Q: What does r²SCAN+rVV10 give for Ag8Se6S [Pm-3]?
A: The average electron effective mass is 0.20 m₀.

Task: estimate the r²SCAN+rVV10 result for Ba3Rh [Cmcm].
Answer: plasma frequency 2.13 eV, square root of the mean-square Fermi velocity 3.19 ×10⁵ m/s, λ × ρ0 37.3 ×10⁻¹⁶ Ω m², ωp,min 1.76 eV, largest principal value of ωp 2.51 eV and resistivity–mean free path product along the best axis 27.3 ×10⁻¹⁶ Ω m²

Task: estimate the DFT-r2SCAN result for Hf3NiIr2Ga2Al [Amm2].
Answer: wavelength of the dip in R(λ) 530 nm and R_min at the reflectivity dip 46 %

Q: What does r²SCAN+rVV10 give for FrLaTe4 [P4/nbm]?
A: The atomic volume is 40 Å^3/atom.

Q: What does r²SCAN+rVV10 give for C7H13Cl2Mo2NO6 [P-1]?
A: The atomic volume is 11 Å^3/atom.

Q: What does DFT-r2SCAN give for La3AmO7 [Cmcm]?
A: The electron mass parallel to the c-axis is 3.7 m₀.

Q: What does DFT-r2SCAN give for La2YAlC [P4/mmm]?
A: The unscreened Drude plasma frequency ħω_p is 1.65 eV, the lowest plasmon energy ħω_pl is 12.02 eV, the absorptance averaged over the solar spectrum in the opaque limit is 50 %, the luminous transmittance of a 10 nm thick film is 26 %, the width of the hyperbolic region is 0.00 eV and the avg. Im ε_inter for λ from 800 to 2500 nm is 24.

Q: What does r²SCAN+U give for Co6(P3O10)(P2O7)2 [P21/m]?
A: The magnetic moment is 0.0 Bohr magnetons per atom.

Q: What does DFT-r2SCAN give for Mg3Rh [P63/mmc]?
A: The Rh 4d orbital occupancy per atom is 9.1 and the occupied Rh 4d band centre relative to EF is -2.11 eV.

Task: estimate the DFT-r2SCAN result for NiCu2Zn5 [I4/mmm].
Answer: wavelength of the dip in R(λ) 630 nm and R_min at the reflectivity dip 52 %

Q: What does DFT-r2SCAN give for LaYCo2Si4 [Pm]?
A: The Vzz at the La nucleus is -2.63 ×10²¹ V/m², the quadrupole asymmetry parameter for lanthanum is 0.93, the modulus of the lanthanum nuclear quadrupole coupling e²Qq/h is 13.1 MHz, the max. NQR freq. (La) is 2.55 MHz, the Vzz at the Y nucleus is 2.15 ×10²¹ V/m² and the quadrupole asymmetry parameter for yttrium is 0.32.

Q: What does r²SCAN+rVV10 give for RbGaHfBr6 [P-31c]?
A: The mean Bader effective charge QB of Rb is 0.86 e, the mean Bader effective charge QB of Ga is 0.71 e, the mean Bader effective charge QB of Hf is 2.32 e and the mean Bader effective charge QB of Br is -0.65 e.